Computed values

Formula; Space group; Theory; Mean interatomic distance between yttrium and its 4 nearest neighbouring atoms [Å]
YGa2AlN4; Pm; GGA-PBEsol; 2.174